Simulation summary

DFT (LDA) predicts that hexagonal vanadium phosphide (P63/mmc) (initial structure: wurtzite) has a density of states N(E) averaged over approximately EF ± 0.2 eV of 0.809 states/eV per atom and an average vF of 2.121 10⁵ m/s.

DFT-r2SCAN gives orthorhombic V2Al (Cmcm) (at 9 GPa) a density of states N(E) averaged over approximately EF ± 0.2 eV of 0.790 states/eV per atom.

DFT-HSE06 predicts that Ti2ZnN (P63/mmc) has a density of states N(E) averaged over approximately EF ± 0.2 eV of 0.334 states/eV per atom.

PBEsol+SOC gives PtAg (P-3m1) a density of states N(E) averaged over approximately EF ± 0.2 eV of 0.640 states/eV per atom and an average vF of 5.066 10⁵ m/s.

DFT-r2SCAN predicts that Co2AlSi2 (P-3m1) has a density of states N(E) averaged over approximately EF ± 0.2 eV of 0.284 states/eV per atom, a ħω_p (directional average) of 4.544 eV, a basal-plane Drude plasma energy ħω_p of 4.848 eV, a c-axis unscreened plasma energy of 3.863 eV, a bulk resistivity × MFP, directional mean of 14.00 10⁻¹⁶ Ω m² and a (ρλ)_ab of 12.04 10⁻¹⁶ Ω m².

HSE03 gives trigonal ordered In0.5Ga0.5Sb0.75As0.25 (P3m1) a density of states N(E) averaged over approximately EF ± 0.2 eV of 0.044 states/eV per atom.

DFT-PBEsol gives orthorhombic Pd2Au (Immm) a density of states N(E) averaged over approximately EF ± 0.2 eV of 1.446 states/eV per atom, an average vF of 2.809 10⁵ m/s, a ħω_p (directional average) of 6.283 eV and a bulk resistivity × MFP, directional mean of 6.529 10⁻¹⁶ Ω m².

DFT-r2SCAN predicts that trigonal HfCrSi2C4 (P3m1) has a density of states N(E) averaged over approximately EF ± 0.2 eV of 0.065 states/eV per atom, a spin polarization P close to the Fermi level of 96.25 % and a highest spin moment of any atom of 1.853 μ_B.

DFT-HSE06 predicts that rhombohedral Sr5Al (R32) (remark: doubtful: the average over energy may be far from the value at the Fermi level itself, and can even change the other way) has a density of states N(E) averaged over approximately EF ± 0.2 eV of 1.005 states/eV per atom.

DFT-HSE06 gives SrCuPtSn2 (I-4m2) (on the lattice of SrCuPtGe2) a density of states N(E) averaged over approximately EF ± 0.2 eV of 0.342 states/eV per atom.

DFT-PBEsol gives tetragonal SrNiRuGe2 (I-4m2) (+3% biaxial strain parallel to (001), zero out-of-plane strain) a density of states N(E) averaged over approximately EF ± 0.2 eV of 0.516 states/eV per atom, an E_strain of 24.01 meV/atom and a mean in-plane normal stress in the tension-positive convention of 6.297 GPa.

DFT (LDA) predicts that cubic RuCuAl6 (Fm-3m) (remark: doubtful) has a density of states N(E) averaged over approximately EF ± 0.2 eV of 0.402 states/eV per atom.